Computed values

an unsupported (010) nanosheet comprising 6 cationic layers of m-HfO2 (P21/c) (with 2 adsorbed HF per face in a 26 Å² surface unit cell) was studied in r2SCAN+rVV10 (remark: not checked against measurements), where its average cation–F bond length for surface F coordinated to 1 cation equals 1.98 Å, its Bader charge averaged over surface F atoms with 1 cation–F bond equals -0.74 e, its average bond length d_avg of surface F coordinated to 2 metal atoms equals 2.11 Å, its mean Bader charge qB of μ_2-F at the surface equals -0.75 e, its average bond length d_avg of surface O coordinated to 3 metal atoms equals 2.09 Å and its mean Bader charge qB of μ_3-O at the surface equals -1.30 e.